First-principles data

DFT (r2SCAN) gives CoHfNi (I4mm) a formation energy of -0.23 eV per atom.

r2SCANh predicts that BaCrS2 (P4/nmm) has a net magnetic moment of 0.00 μB per atom.

DFT (r2SCAN) predicts that Mn2AsP (R3m) has a formation energy of -0.19 eV per atom.

self-consistent phonons (a learned potential corrected by r2SCAN, on DFT's structure as the potential relaxed it when warm) gives HfOs (Pm-3m) (temperature: 1300) a lowest static frequency in the superlattice at 1300 K by SCPH in a potential corrected to r2SCAN of 56 cm⁻¹, a static frequency of the softest mode that doubles the cell at 1300 K by SCPH in a potential corrected to r2SCAN of 102 cm⁻¹, a static frequency of the lowest optical mode at Γ at 1300 K by SCPH in a potential corrected to r2SCAN of 147 cm⁻¹, an anharmonicity σ, with zero-point motion, at 1300 K by SCPH in a potential corrected to r2SCAN of 0.21, a volume at 1300 K by SCPH in a potential corrected to r2SCAN of 17.47 Å³ per atom and a vibrational free energy at 1300 K by SCPH in a potential corrected to r2SCAN of -623.6 meV per atom.

DFT (r2SCAN) predicts that BrCTh2 (P63/mmc) has a calculated band gap of 0.00 eV.

DFT (r2SCAN) predicts that manganotapiolite (manganese tantalate) has a formation energy of -2.89 eV per atom.

DFT (r2SCAN) gives L21 Co2MnSi a strain at the best match to Si(001) that keeps its symmetry of 2.5 %, a strain at the best simple match to Si(001) that keeps its symmetry of 2.5 % and a strain at the best simple match to Si(001) of 2.5 %.

DFT (r2SCAN) predicts that Heusler Co2MnTi has a largest atomic moment of 3.35 μB, a magnetisation of 1.17 T, a size of the spin polarisation at Fermi level of 84 % and a lead of parallel spins over the best other order of 122 meV per magnetic atom.